DFT results

| crystal | case | method | remark | result |
|---|---|---|---|---|
| (101) face of α-cristobalite (SiO2) bearing 4.9 single silanols (≡Si–OH) per square nanometre | reaction Y-O-H* + Ti(OMe)4 → Y-O-Ti(OMe)3* + MeOH (next cycle's ligand exchange; following O-H* + YCp3 → O-Y(C5H5)2* + CpH and then O-Y(C5H5)2* + H2O → O-Y(C5H5)(OH)* + CpH and then O-Y(C5H5)(OH)* + H2O → O-Y(OH)2* + CpH; the grafted Y is bonded to three O and one OH of the surface), 1.63 nm² cell | transition-state theory on HSE06-D3(BJ)//r2SCAN+rVV10 | r2SCAN+rVV10 missed its lab check on barriers; a surface group had already gained or lost an atom, unlike in the equation; the products lie above the transition state; the reference surface relaxed to a lower form; the starting fragment isn't quite the equation's | decadic logarithm of the unimolecular rate constant (s⁻¹) for reaction of the adsorbed complex at 100 °C 1.5; decadic logarithm of the unimolecular rate constant (s⁻¹) for reaction of the adsorbed complex at 200 °C 3.9; decadic logarithm of the unimolecular rate constant (s⁻¹) for reaction of the adsorbed complex at 300 °C 5.4; decadic logarithm of the unimolecular rate constant (s⁻¹) for reaction of the adsorbed complex at 400 °C 6.5 |
| Cl-covered Si0.5Ge0.5(100) surface (2×1, 1 Cl on each dimer atom) | etch step (*Ge)2GeCl2 → the surface without it + GeCl2(g) (GeCl2 leaving; once the site has reacted with 1 HCl), at the Ge that starts bonded to Cl at 2.17, Cl at 2.18, Ge at 2.45 and Ge at 2.46 Å, whose 2.45 Å bond breaks, whose 2.46 Å bond breaks, 1.22 nm² cell | transition-state theory on HSE06-D3(BJ)//r2SCAN+rVV10 | r2SCAN+rVV10 missed its lab check on barriers; includes the strain of a crowded layer; one random arrangement of the alloy; the products lie above the transition state | lg(k/s⁻¹) for surmounting the energy barrier at 25 °C -13.5; lg(k/s⁻¹) for surmounting the energy barrier at 250 °C -1.4; lg(k/s⁻¹) for surmounting the energy barrier at 600 °C 5.0 |
| bare Ge(100) showing the p(2×2) buckled-dimer structure | reaction ZrCl4 → ZrCl3* + Cl* (dissociative adsorption), 1.28 nm² cell | transition-state theory on HSE06-D3(BJ)//r2SCAN+rVV10 | r2SCAN+rVV10 missed its lab check on barriers | log k (base 10, s⁻¹) referenced to the adsorbed state, T = 100 °C 10.6; log k (base 10, s⁻¹) referenced to the adsorbed state, T = 200 °C 11.0; log k (base 10, s⁻¹) referenced to the adsorbed state, T = 300 °C 11.3; log k (base 10, s⁻¹) referenced to the adsorbed state, T = 400 °C 11.5 |
| fluorinated α-Al2O3(0001), θ(F) = 15.3 nm⁻² | ligand transfer F* + Al(CH3)3 → CH3* + AlF(CH3)2, which hands CH3 to a top Al atom (originally bonded to 3 O and 3 F; already with 1 CH3 in place of as many F), 1.37 nm² cell | transition-state theory on HSE06-D3(BJ)//r2SCAN+rVV10 | r2SCAN+rVV10 missed its lab check on barriers; a surface atom is also pulled from its site; other bonds change too; the products lie above the transition state | common logarithm of the elementary-step rate constant in s⁻¹ at 150 °C, referenced to the adsorbed state -13.2; common logarithm of the elementary-step rate constant in s⁻¹ at 250 °C, referenced to the adsorbed state -8.2; common logarithm of the elementary-step rate constant in s⁻¹ at 350 °C, referenced to the adsorbed state -4.9 |
| β-Si3N4(0001) slab with 6.0 NH2 and 6.0 NH surface sites per nm² | reaction N-SiMe(NMe2)2* + NH3 → N-SiMe(NH2)(NMe2)* + HNMe2 (co-reactant's ligand exchange; following N-H* + SiMe(NMe2)3 → N-SiMe(NMe2)2* + HNMe2; the grafted Si is bonded to one NH of the surface), 1.50 nm² cell | transition-state theory on HSE06-D3(BJ)//r2SCAN+rVV10 | r2SCAN+rVV10 missed its lab check on barriers | decadic logarithm of the unimolecular rate constant (s⁻¹) for reaction of the adsorbed complex at 300 °C -3.5; decadic logarithm of the unimolecular rate constant (s⁻¹) for reaction of the adsorbed complex at 400 °C -1.4 |
| InAs (110) surface, otherwise clean | reaction H* + H* → H2(g) (recombinative desorption) at two top atoms that face each other across a trough (In-H and As-H), 1.57 nm² cell | transition-state theory on rev-vdW-DF2//r2SCAN+rVV10 | r2SCAN+rVV10 missed its lab check on barriers | decadic logarithm of the kinetic constant for passing over the barrier, k in s⁻¹, at 400 °C 9.6; decadic logarithm of the kinetic constant for passing over the barrier, k in s⁻¹, at 550 °C 10.2; decadic logarithm of the kinetic constant for passing over the barrier, k in s⁻¹, at 700 °C 10.6 |
| La2O3(0001) (hexagonal, bare surface) | ligand transfer O* + SOCl2 → O-SOCl* + Cl*, which hands Cl to a top La atom (originally bonded to 6 O), 1.20 nm² cell | transition-state theory on rev-vdW-DF2//r2SCAN+rVV10 | not checked against measurements; a lower path may exist | common logarithm of the elementary-step rate constant in s⁻¹ at 150 °C, referenced to the adsorbed state 11.7; common logarithm of the elementary-step rate constant in s⁻¹ at 250 °C, referenced to the adsorbed state 11.8; common logarithm of the elementary-step rate constant in s⁻¹ at 350 °C, referenced to the adsorbed state 11.9 |
| InN(000-1):H | reaction AlCH3(g) + H* → AlH(CH3)* (insertion in a surface bond) at a surface N atom, H on three top atoms in four, 1.30 nm² cell | transition-state theory on rev-vdW-DF2//r2SCAN+rVV10 | not checked against measurements | log k (base 10, s⁻¹) referenced to the adsorbed state, T = 400 °C 0.4; log k (base 10, s⁻¹) referenced to the adsorbed state, T = 550 °C 2.5; log k (base 10, s⁻¹) referenced to the adsorbed state, T = 700 °C 4.1 |